First-principles data

Calculations on ScAlN2 (P4/mmm) (+0.8% biaxial strain in the (110) plane) with GW (G0W0 from PBEsol) yield a calculated band gap of 1.85 eV.
With HSE06@PBE, we obtain for Y<sub>2</sub>O<sub>3</sub> (R-3c, #167) (+1.5% biaxial (0001) strain at constant perpendicular cell length) a calculated band gap of 5.93 eV. When unstrained Y2O3 (cubic, Ia-3) is measured, the band gap is 5.6 eV.
Calculations on cubic LiRhO<sub>2</sub> with DFT (PBE) yield a calculated band gap of 1.34 eV.
Calculations on Zn<sub>4</sub>WO<sub>7</sub> (F-43m, #216) with DFT-LDA yield a calculated band gap of 2.59 eV.